Calculated properties

When a Ge substitutional on Al (next to 3 Mg and 6 Y) in MgYAl [P31m] (1 in 9) is calculated with SCAN+rVV10, the DOS near E_F (about ±0.4 eV) is 0.390 states/eV per atom. We ran r2SCAN+SOC on a B substitutional on C in Ti2RhC [R-3m] (1 in 7) and found that its DOS near E_F (about ±0.4 eV) is 0.649 states/eV per atom. We ran LDA on a Zr substitutional on Nb in beta-niobium hemicarbide (1 in 18) and found that its DOS near E_F (about ±0.4 eV) is 0.551 states/eV per atom. We ran PBEsol on AgZn2GaO4 [I-42m] and found that its DOS near E_F (about ±0.4 eV) is 0.308 states/eV per atom.